Calculated properties

r²SCAN+rVV10 run on Y₂BiSe (yttrium bismuth selenide) (R-3m) finished: energy of formation = -1.57 eV/atom
r2SCAN meta-GGA run on TmNiGe (thulium nickel germanide) (Pnma) finished: resistivity at 300 K of a square wire 8 nm wide in r2SCAN, with any correction for spin-orbit coupling = 35.8 μΩ cm, Drude lifetime of the electrons at 300 K in r2SCAN, with any correction for spin-orbit coupling = 10.1 fs, phonon-limited resistivity at 77 K by Ziman's formula in r2SCAN, with any correction for spin-orbit coupling = 6.05 μΩ cm, plasma energy in r2SCAN, with any correction for spin-orbit coupling = 3.75 eV, rise of the phonon-limited resistivity with temperature at 300 K in r2SCAN, with any correction for spin-orbit coupling = 0.354 % per K, ratio of the highest to the lowest resistivity by direction in r2SCAN, with any correction for spin-orbit coupling = 1.87
r2SCAN meta-GGA run on Mn-Co-Al compound MnCoAl₂ (I4/mmm) (remark: the magnetic order is undecided) finished: net moment = 0.00 μB/atom
r2SCAN meta-GGA run on Ta2BS (P63/mmc) finished: ratio of the second-greatest to the greatest of the three principal plasma energies = 1, share of sunlight that a flat surface absorbs = 43 %, transmittance of daylight through a film 200 nm thick = 0.00 %, plasmonic quality −ε1/ε2 at 555 nm = 0.00, reflectance at 555 nm = 45 %, contrast of the reflectance between polarisations at 555 nm = 2 points